| compound | system | method | remark | work function of the unfunctionalized surface [eV] |
|---|---|---|---|---|
| pristine (110) face of RuAl | ordered monolayer of the sulfonic acid C6H6O3S (R-SO3H → RSO3* + ½ H2, R = phenyl), 3.19 molecules per square nanometre, with 2 in the computational cell | rev-vdW-DF2 | not checked against measurements; r2SCAN+rVV10's magnetism here may be an artefact | 4.95 |
| bare Au(111) surface | ordered monolayer of the thiol C6H5F9S (R-SH → RS* + ½ H2, R = 1H,1H,2H,2H-perfluorohexyl), 2.29 molecules per square nanometre, with 1 in the computational cell | BEEF-vdW on rev-vdW-DF2 geometries | not checked against measurements; without the herringbone reconstruction | 5.38 |
| bare Ir(111) surface | ordered monolayer of the thiol C6HF5S (R-SH → RS* + ½ H2, R = pentafluorophenyl), 3.14 molecules per square nanometre, with 2 in the computational cell | r2SCAN+rVV10 on rev-vdW-DF2 geometries | not checked against measurements | 5.64 |
| bare Al(111) surface | ordered monolayer of the phosphonic acid C10H6F17O3P (R-PO(OH)2 → RPO3* + H2, R = 1H,1H,2H,2H-perfluorodecyl), 2.42 molecules per square nanometre, with 1 in the computational cell | BEEF-vdW on rev-vdW-DF2 geometries | not checked against measurements | 4.27 |
| bare Rh(111) surface | ordered monolayer of the alcohol C8H18O (R-OH → RO* + ½ H2, R = octyl), 4.6 molecules per square nanometre, with 2 in the computational cell | optB88-vdW on rev-vdW-DF2 geometries | not checked against measurements; noisy by about 0.05 eV | 5.46 |
| bare Ta(110) surface | ordered monolayer of the phosphonic acid C12H11O3P (R-PO(OH)2 → RPO3H* + ½ H2, R = biphenyl-4-yl), 5.21 molecules per square nanometre, with 2 in the computational cell | optB88-vdW on rev-vdW-DF2 geometries | not checked against measurements; noisy by about 0.05 eV | 4.99 |
| Ta-terminated (0001) face of θ-TaN | ordered monolayer of the amine C6H7N (R-NH2 → RNH2*, R = phenyl), 3.36 molecules per square nanometre, with 1 in the computational cell | rev-vdW-DF2 | not checked against measurements | 5.28 |
| bare Pt(111) surface | ordered monolayer of the thiol C2H6S (R-SH → RS* + ½ H2, R = ethyl), 3.75 molecules per square nanometre, with 1 in the computational cell | optB88-vdW on rev-vdW-DF2 geometries | not checked against measurements; noisy by about 0.05 eV | 5.98 |